Simulation summary

ordered In<sub>0.2</sub>Ga<sub>0.8</sub>Sb (R3m), at 300 K / r2SCAN+rVV10 / cutoff frequency for 50% of the phonon heat transport in 100 nm grains: 56 cm⁻¹ / cutoff frequency for 90% of the phonon heat transport in 100 nm grains: 117 cm⁻¹
TlIn<sub>3</sub>S<sub>5</sub> (C2/m), at 300 K / DFT-r2SCAN / cutoff frequency for 50% of the phonon heat transport in 100 nm grains: 61 cm⁻¹ / cutoff frequency for 90% of the phonon heat transport in 100 nm grains: 202 cm⁻¹
K<sub>3</sub>Eu(PO<sub>4</sub>)<sub>2</sub> (P2<sub>1</sub>/m), at 300 K / DFT-r2SCAN / cutoff frequency for 50% of the phonon heat transport in 100 nm grains: 54 cm⁻¹ / cutoff frequency for 90% of the phonon heat transport in 100 nm grains: 195 cm⁻¹
Mg<sub>2</sub>ZnP<sub>2</sub> (P3m1), at 300 K / DFT-r2SCAN / cutoff frequency for 50% of the phonon heat transport in 100 nm grains: 77 cm⁻¹ / cutoff frequency for 90% of the phonon heat transport in 100 nm grains: 207 cm⁻¹